Calculated properties

r²SCAN+rVV10 run on CdI2 on GaSe finished: interlayer binding energy per unit area = 10.41 meV/Å^2, van der Waals gap = 3.717 Å, interface dipole Δ = -0.032 eV
r2SCAN run on Ba/AlGaSb2(110) finished: interface energy = -1.98 J m-2